Simulation summary

Formula; Space group; System; Method; Remark; Result
GeS3SeSn; C2/m, No. 12; neutral S on the Ge site (SGe), 24-atom cell; HSE06@PBE; doubtful: the k-points may have missed a band edge, or a crossing of bands; "calculated largest gap near E_F 0.613 eV; calculated HOMO-LUMO gap 0.613 eV"
cubic AsB; -; neutral As on the B site (AsB), 54-atom cell, B-rich; GGA-PBEsol; doubtful; E_form 3.72 eV
S3Se; P3121, No. 152; -; r2SCAN+D3(BJ); doubtful: it includes the strain energy of another functional's geometry; alloy formation energy referenced to the P3121 phases of selenium and sulfur 27.83 meV/atom
AuCd; P-6m2, No. 187; -; GGA-PBEsol; -; "density of states within about 0.2 eV of the Fermi energy 0.325 states/eV per atom; mean carrier speed at the Fermi energy 11.29 10⁵ m/s"